DFT results

Cu2AgInP2O8 (C2/m) was studied in r2SCAN meta-GGA (remark: doubtful: the cell and its end members may not have kept one structure), where its energy of mixing from Ag3InP2O8 and Cu3InP2O8 in the C2/m structure equals 1.017 meV/atom.

C at the N position (C$_\text{N}$) (next to 3 Al and 1 Mo) in trigonal MoAlN$_2$ (P3m1, #156) (25% C substitution) was studied in HISS, where its density of states within about 0.4 eV of the Fermi level equals 0.284 states/eV per atom.

Within HSE06 hybrid DFT, a (110) film of VWFe$_2$ (about 8 Å thick, with ruthenium in place of the outermost iron) is found to have a calculated band gap of 0.0 eV.

A neutral Hf vacancy in HfNb2VC4 (I4/mmm) (32-atom cell) was studied in PBEsol+DMFT, where its largest lasting moment of a d shell in the paramagnet equals 0.208 μB and its largest instantaneous moment of a d shell equals 1.771 μB.

A neutral Al vacancy (next to 8 Al, 3 Nb and 1 Ti) in TiNbWAl9 (Cm) (36-atom cell, from the pure elements) was studied in rSCAN (remark: doubtful: it includes the strain energy of another functional's geometry), where its defect formation energy equals 2.6 eV.

The (110) surface of ZrMnRh2 (Fm-3m) (8.9 Å film) was studied in HSE06 hybrid DFT, where its net moment equals 1.1 μB/atom.

monoclinic HfLi$_4$Hg (C2/m, #12) was studied in AM05, where its volume equals 18 Å³/atom.

A neutral Si vacancy defect (Vac$_\text{Si}$) (site 4 of 9) in triclinic ordered Sn$_{0.125}$Ge$_{0.3125}$Si$_{0.5625}$ (P1, #1) (periodic cell with 32 atoms) was studied in r2SCAN meta-GGA, where its mean outward shift of the defect site's first shell of neighbours equals -0.496 Å and its largest shift of a host atom equals 2.141 Å.

A neutral Hf self-interstitial (Hf$_\text{i}$) in tetragonal Y$_2$HfPt$_3$Si$_4$ (P$\bar{4}$m2, #115) (periodic cell with 30 atoms) was studied in HSE06 hybrid DFT, where its density of states within about 0.4 eV of the Fermi level equals 0.325 states/eV per atom.

Within r2SCAN meta-GGA, a neutral S-on-Te antisite (site 1 of 3) in Cd5SSeTe3 (Cm) (30-atom cell) is found to have a mean outward shift of the defect site's first shell of neighbours of -0.218 Å and a largest shift of a host atom of 0.228 Å.

W at the Zr position (W$_\text{Zr}$) (14-fold site) in orthorhombic Zr$_5$Si$_3$ (Fmmm, #69) (sublattice concentration 1/20) was studied in r2SCAN meta-GGA, where its lattice constant a equals 9.775 Å, its lattice constant b equals 9.778 Å, its lattice constant c equals 12.64 Å, its mean distance from the doped site to its 14 nearest neighbours equals 3.001 Å and its change in volume per atom equals -1.222 %.

hexagonal SrAuP (11$\bar{2}$0) (P6$_3$/mmc, #194) (6.5 Å thick) was studied in GGA-PBEsol, where its work function equals 3.9 eV.

A (110) film of ZrTaRu (about 11 Å thick, with rhodium in place of the outermost ruthenium) was studied in r2SCAN meta-GGA, where its work function equals 4.0 eV.

Within GAM, a neutral Pd vacancy (site 2 of 5) in MgPd14In (P4/mmm) (32-atom cell, from the pure elements) (remark: doubtful: it includes the strain energy of another functional's geometry) is found to have a defect formation energy of 1.2 eV.

Within GGA-PBEsol, tetragonal Ni$_{10}$PbSiAs$_2$ (I4/mmm, #139) is found to have a volume of 12 Å³/atom.

Within HSE06 hybrid DFT, rhombohedral Na$_2$CaMgBr$_6$ (R3, #146) is found to have an energy of formation of -1.9 eV/atom.

A neutral Al vacancy defect (Vac$_\text{Al}$) in tetragonal Ta$_3$Ru$_2$Al (P4/mmm, #123) (periodic cell with 24 atoms) was studied in HSE06 hybrid DFT, where its density of states within about 0.4 eV of the Fermi level equals 0.412 states/eV per atom.

Within HSE06 hybrid DFT, neutral H in an interstitial position (H$_\text{i}$) in tetragonal GaAl$_6$As$_7$ (I$\bar{4}$m2, #119) (periodic cell with 28 atoms) is found to have a calculated gap between filled and empty levels of 0.000 eV.

Within HSE06 hybrid DFT, tetragonal La$_2$Pt$_2$In (100) (P4/mbm, #127) (7.8 Å thick) (remark: doubtful) is found to have a density of states within about 0.2 eV of the Fermi level of 0.428 states/eV per atom.

Within HSE06 hybrid DFT, tetragonal ordered BeSn$_{0.5}$Ge$_{0.5}$P$_2$ (I$\bar{4}$, #82) is found to have a mean electron mass of 0.35 m_e.

Within DD-r2SCANH, Ba3IrC3N3 (P63/m) is found to have a calculated widest gap near the Fermi level of 1.509 eV and a calculated gap between filled and empty levels of 1.509 eV.

Co at the Ir position (Co$_\text{Ir}$) (site 2 of 2) in orthorhombic V$_3$MnIr$_4$ (Cmmm, #65) (sublattice concentration 1/16) was studied in r2SCAN meta-GGA (remark: doubtful), where its substitution energy equals 1.0 eV.

The (001) surface of RbO4I (I41/a) (9.7 Å film) was studied in HSE06 hybrid DFT, where its surface energy equals 0.1 J/m2.

monoclinic ordered GaSe$_{0.375}$S$_{0.625}$ (Cm, #8) was studied in rev-vdW-DF2, where its mean electron mass equals 0.16 m_e.